Computed values

1. AgBi2NbO6 (P2_1/c): r²SCAN principal component of the electric field gradient at the niobium site -4.19 ×10²¹ V/m², electric field gradient asymmetry η at the niobium nucleus 0.39, Nb quadrupolar coupling constant CQ (absolute value) 32.4 MHz, highest NQR transition frequency for Nb 5.33 MHz
2. Ge2SeS3 (Cm): r2SCAN+rVV10 electron effective mass mn* (density of states) 0.60 mₑ, effective density of states at the conduction band edge at 300 K 1.2e+19 cm⁻³, spacing of the two lowest CBs 1.82 eV, hole effective mass mp* 2.1 mₑ, mdh* 3.4 mₑ, effective DOS Nv (T = 300 K) 1.6e+20 cm⁻³
3. MgTiPd2Sb2 (I-42d): r²SCAN heat of formation -0.72 eV/atom
4. Rb2LaCu3F12 (R-3m): r²SCAN cell volume per atom 14.8 Å³ per atom
5. Ni5In3Ge2 (Cmcm): r²SCAN ε″ (interband, 0.5 eV) 44, ε″ (interband, 0.75 eV) 39, ε″ (interband, 1 eV) 31, ε″ (interband, 1.25 eV) 21, ε″ (interband, 1.5 eV) 18, ε″ (interband, 2 eV) 15
6. Ba4CaLa3Te8 (R-3m): r2SCAN+rVV10 ε″ (interband, 0.5 eV) 4.2, ε″ (interband, 0.75 eV) 1.4, ε″ (interband, 1 eV) 0.67, ε″ (interband, 1.25 eV) 1.1, ε″ (interband, 1.5 eV) 1.6, ε″ (interband, 2 eV) 0.78
7. TaV2Al (P4/mmm): r²SCAN ε″ (interband, 0.5 eV) 16, ε″ (interband, 0.75 eV) 26, ε″ (interband, 1 eV) 30, ε″ (interband, 1.25 eV) 29, ε″ (interband, 1.5 eV) 26, ε″ (interband, 2 eV) 26
8. Y2GeSb (Cmcm): r2SCAN+rVV10 reflectance at a wavelength of 450 nm 45 %, reflectance at a wavelength of 550 nm 42 %, reflectance at a wavelength of 633 nm 41 %, reflectance at a wavelength of 650 nm 40 %
9. C3H3IO2 (Cmce): HSE06 computed bandgap energy 3.60 eV
10. C32H20Cu2Mo4N4O17 (P-1): r2SCAN+rVV10 electron mass 16° off the a-axis 49 mₑ
11. Ca2Ni3Si2 (C2/m): r²SCAN plasma energy 3.62 eV, rms electron group velocity at EF 4.13 ×10⁵ m/s, product of electrical resistivity ρ and carrier mean free path λ 17.6 ×10⁻¹⁶ Ω m², smallest intraband plasma frequency 1.39 eV, largest principal value of ωp 4.90 eV, resistivity × MFP along the best axis 10.5 ×10⁻¹⁶ Ω m²
12. RbLi3Pa4O12 (Im-3): r²SCAN heat of formation -3.31 eV/atom
13. RhPd9Pt2 (P4/mmm): r²SCAN normalized volume derivative of the magnetic moment, (V/M)(dM/dV) 2.92, bulk modulus 198 GPa
14. Mg3Pd4Au (Pmmm): r²SCAN real dielectric function ε1(633 nm) -8.3, absorptive part ε2 of the complex permittivity for 633 nm light 16
15. Sc3MgO (Cm): r²SCAN elastic tensor component C11 140 GPa, elastic tensor component C12 30.6 GPa, elastic tensor component C13 41.3 GPa, elastic tensor component C22 136 GPa, elastic tensor component C23 51.3 GPa, elastic tensor component C33 144 GPa
16. ZnGa2Sn (Cmcm): r²SCAN cell volume per atom 19.9 Å³ per atom